Simulation summary

crystal & space group & system & theory & result \\
\hline
N4 Ta1 Y3 & No. 65 & on the lattice of Sc3TaN4 & PBEsol & average nearest-neighbor distance ⟨d_NN⟩ 2.154 Å; avg. NN distance at the Y site (6 neighbors) 2.247 Å \\
Co1 Ga1 Sn1 & No. 216 & - & PBEsol & density of electronic states g(E) within roughly 0.2 eV on either side of the Fermi level 0.673 states/eV per atom; avg. Fermi velocity v_F 5.931 10⁵ m/s; isotropic shear modulus μ (Hill approximation) 45.15 GPa; Young's modulus (Voigt–Reuss–Hill average) 120.5 GPa; stiffness matrix element C11 182.1 GPa; stiffness matrix element C12 90.57 GPa \\
LaFe2Ge2 & I4/mmm & - & HSEsol & volume 17 Å^3/atom \\
MoNi3Zn2 & P4/mmm & - & LAK & density of electronic states g(E) within roughly 0.2 eV on either side of the Fermi level 0.580 states/eV per atom \\
P2 Rh2 Sr1 & No. 139 & - & PBEsol & density of electronic states g(E) within roughly 0.2 eV on either side of the Fermi level 0.584 states/eV per atom; isotropic shear modulus μ (Hill approximation) 43.44 GPa; Young's modulus (Voigt–Reuss–Hill average) 113.2 GPa; stiffness matrix element C11 200.1 GPa; stiffness matrix element C12 83.55 GPa; stiffness matrix element C13 65.61 GPa \\
Rb2BeO2 & I4/mmm & - & PBEsol+D3(BJ) & calculated bandgap energy 2.7 eV \\
Ni1 Si1 Ti2 & No. 123 & - & r2SCAN & theoretical density 5.562 g/cm^3; average nearest-neighbor distance ⟨d_NN⟩ 2.656 Å; length of lattice vector a 3.756 Å; length of lattice vector c 3.862 Å; avg. NN distance at the Ti site (12 neighbors) 2.681 Å \\
Cs2KLa3Se6 & C2/m & - & r2SCAN & m_h* (harmonic average over directions) 0.689 m_0; maximum phonon frequency at Γ (simulation cell) 164.5 cm⁻¹ \\